| Formula | Space group | System | Method | out-of-plane strain normal to (110) [%] |
|---|---|---|---|---|
| AuMn3N | P-4m2, no. 115 | under biaxial strain of -3% in the (110) plane | r2SCAN | 2.583 |
| AgAu3In3Sb2 | I-4m2, no. 119 | under biaxial strain of -3% in the (110) plane | r2SCAN | 4.524 |
| GeLa4Mg3 | P4/mmm, no. 123 | under biaxial strain of +1.5% in the (110) plane | r2SCAN | -0.817 |
| NbTaTl2Zn4 | P4/mmm, no. 123 | under biaxial strain of +0.5% in the (110) plane | r2SCAN | -0.342 |
| K3Li2Nb5O15 | P4/mbm, no. 127 | under biaxial strain of +1.5% in the (110) plane | HSE06 | -0.792 |
| CrFePt6 | P4/mmm | +1.6% biaxial strain in the (110) plane | r2SCAN | -1.929 |
| MoNb6Pd | I4/mmm, no. 139 | under biaxial strain of -0.5% in the (110) plane | r2SCAN | 0.554 |
| NPtTi2V | P4/mmm, no. 123 | under biaxial strain of -0.5% in the (110) plane | r2SCAN | 0.378 |
| WGe2 (tungsten digermanide) | I4/mmm, no. 139 | under biaxial strain of +1.2% in the (110) plane | r2SCAN | -0.406 |
| N4NbTiV2 | P4/mmm, no. 123 | under biaxial strain of -1% in the (110) plane | r2SCAN | 0.536 |
| Co3Fe3Ni | I4mm, no. 107 | under biaxial strain of +2.4% in the (110) plane | r2SCAN | -4.177 |
| Ni5GeSi | P4/mmm | -1% biaxial strain in the (110) plane | r2SCAN | 0.946 |
| Fe6IrPtTi8 | I4/mmm, no. 139 | under biaxial strain of -3% in the (110) plane | r2SCAN | 3.370 |
| Al4V5 | I4/mmm, no. 139 | under biaxial strain of +0.5% in the (110) plane | r2SCAN | -0.399 |
| MoNb7 | P4/mmm, no. 123 | under biaxial strain of +0.75% in the (110) plane | r2SCAN | -1.047 |
| D022 NbPd3 | - | under biaxial strain of +3% in the (110) plane | r2SCAN | -2.062 |
| ordered W0.75Mo0.25O3 | I4mm, no. 107 | under biaxial strain of -1% in the (110) plane | HSE06 | 0.788 |
| AgCu2I4 | P-42m | +1% biaxial strain in the (110) plane | r2SCAN | -0.959 |
| chalcopyrite zinc silicon phosphide | I-42d, no. 122 | under biaxial strain of -0.8% in the (110) plane | HSE06 | 0.467 |
| As4CaLi2Zr | P4mm, no. 99 | under biaxial strain of +1.5% in the (110) plane | r2SCAN | -0.853 |
| La2Ir3CuGa4 | P-4m2 | -2% biaxial strain in the (110) plane | r2SCAN | 3.986 |
| Al3Co4Ti | P4/mmm, no. 123 | under biaxial strain of +2.4% in the (110) plane | r2SCAN | -1.666 |
| Au2Cd2ScY | P4/mmm, no. 123 | under biaxial strain of +3% in the (110) plane | r2SCAN | -1.996 |
| Ba2GePt4Sb3 | P-4m2, no. 115 | under biaxial strain of +0.8% in the (110) plane | r2SCAN | -0.934 |